Formula; Symmetry; Theory; Result
LaGaN; R3̄m; DFT-r2SCAN; "real part ε1 of the complex permittivity for 633 nm light 13; ε2 at 633 nm 7.6"
Nb4Al2CN; P-3m1; DFT-r2SCAN; "Nb 4d contribution to N(EF) in states per eV per Nb atom 0.51; Al 3p contribution to N(EF) in states per eV per Al atom 0.053; C 2p contribution to N(EF) in states per eV per C atom 0.066; N 2p contribution to N(EF) in states per eV per N atom 0.052"
DyRhBi; P6̄2m; DFT-r2SCAN; worst-axis resistivity scaling figure of merit ρ0 × λ 39.8 ×10⁻¹⁶ Ω m²
Ba₄PbSe₅; I4; r2SCAN+rVV10; centre of gravity of the occupied Se 4p states with respect to the top of the valence band -0.93 eV
Ba₃Bi₂; P3̄m1; r2SCAN shifted to the HSE06 gap + spin-orbit coupling; "theoretical onset energy in excess of the band gap Eg 0.24 eV; optical absorption edge at 10 μm⁻¹ (direct transitions only) 1.27 eV; absorption coefficient at 589 nm from direct transitions 28 per μm; ideal solar cell efficiency η (thickness L = 0.5 μm, direct absorption) 9.6 %"
Y₂Ag₂Te₃S; Cm; r2SCAN+rVV10; "theoretical Eg (direct) 0.80 eV; theoretical E_gap with SO coupling 0.75 eV"
La₂NiRu₂; Immm; DFT-r2SCAN; "imaginary part of the dielectric constant due to interband transitions at 0.5 eV 53; imaginary part of the dielectric constant due to interband transitions at 0.75 eV 30; imaginary part of the dielectric constant due to interband transitions at 1 eV 27; imaginary part of the dielectric constant due to interband transitions at 1.25 eV 25; imaginary part of the dielectric constant due to interband transitions at 1.5 eV 27; imaginary part of the dielectric constant due to interband transitions at 2 eV 31"
Sc2Mg3Au2Zn; P-4m2; DFT-r2SCAN; "imaginary part of the dielectric constant due to interband transitions at 0.5 eV 36; imaginary part of the dielectric constant due to interband transitions at 0.75 eV 62; imaginary part of the dielectric constant due to interband transitions at 1 eV 45; imaginary part of the dielectric constant due to interband transitions at 1.25 eV 29; imaginary part of the dielectric constant due to interband transitions at 1.5 eV 18; imaginary part of the dielectric constant due to interband transitions at 2 eV 11"
double perovskite Sm₂MgIrO₆; -; DFT-r2SCAN; "maximum atomic-sphere spin moment excluding 4f moments 0.45 μ_B; energy change from the most favourable altermagnetic order to the most favourable competing order -4.4 meV per magnetic atom"
PbLaO2(NO3); Cm; DFT-HSE06; theoretical energy band gap 3.35 eV
V₅IrPt₄; P4/mmm; DFT-r2SCAN; "plasma frequency ωp 4.12 eV; Fermi velocity vF (rms) 3.83 ×10⁵ m/s; ρ0λ product 12.1 ×10⁻¹⁶ Ω m²; plasma frequency along the direction where it is lowest 3.42 eV; maximum plasma frequency 4.42 eV; resistivity scaling figure of merit ρλ for the best axis 10.3 ×10⁻¹⁶ Ω m²"
Hg₃GeTe₂F₆; P3̄m1; r2SCAN+rVV10; CBM effective mass 0.53 m0